{"formula": "InNi2Si2", "sg": "I4/mmm", "xc": "DFT (PBEsol)", "lowest optical phonon frequency at Γ (imaginary shown as negative) [cm^-1]": 85.97}
{"formula": "orthorhombic ZnHg4SSe4", "sg": "Imm2, no. 44", "case": "keeping the ZnCd4SSe4 lattice", "xc": "PET-MAD-S 1.6 (machine-learned potential)", "lowest optical phonon frequency at Γ (imaginary shown as negative) [cm^-1]": 11.39}
{"formula": "tetragonal Ca4AsSbO", "sg": "I4mm, no. 107", "xc": "PBEsol+D3", "lowest optical phonon frequency at Γ (imaginary shown as negative) [cm^-1]": 89.51}
{"formula": "tetragonal titanium digermanide", "sg": "I4/mmm, no. 139", "case": "keeping the WGe2 lattice", "xc": "hybrid DFT (HSE06)", "lowest optical phonon frequency at Γ (imaginary shown as negative) [cm^-1]": 146.9}